Formula & Symmetry & Theory & Result & experimental value \\
\hline
MgBiF6 & R-3, No. 148 & HSE06 with independent particles & electronic permittivity by independent particles on HSE06's bands 2.53; absorption coefficient at 193 nm on HSE06's bands 22.94 per μm & - \\
kesterite-type ZnCu2GeS4 & - & HSE06 with independent particles & electronic permittivity by independent particles on HSE06's bands 6.44; absorption coefficient at 248 nm on HSE06's bands 49.41 per μm & ZnCu2GeS4 (phase not stated): electronic permittivity = 6.3 (Sellmeier extrapolation to infinite wavelength, spectroscopic ellipsometry) \\